Simulation summary

1. TlInCdGeSe₄ (I222): r2SCAN (remark: doubtful: the cell and its end members may not have kept one structure) mixing enthalpy with respect to I4̄2m Tl₂CdGeSe₄ and I4̄2m In₂CdGeSe₄ 1.159 meV/atom